First-principles data

crystal & space group & case & method & electronic density of states near the Fermi level (within about 0.4 eV) [states/eV per atom] \\
\hline
Hf2Nb2CN3 & P4/mmm & neutral Hf vacancy (next to 2 C and 4 N), 32-atom cell & GGA-PBEsol & 0.322 \\